Simulation summary

We ran RPBE on the (110) surface of Heusler Ni2ZrIn [Fm-3m] (remark: on (110), next to Ni and Zr) and found that its barrier to splitting adsorbed N2 in RPBE is 1.29 eV, its barrier to splitting gaseous N2 in RPBE is 0.75 eV and its transition-state energy for splitting N2 in RPBE is 0.75 eV. When the (110) facet of AlO₆Sb₃ [#36] is calculated with r2SCAN+rVV10 (remark: the crystal distorts in a learned potential), the semilocal ionisation energy is 6.06 eV and the semilocal electron affinity is 2.67 eV.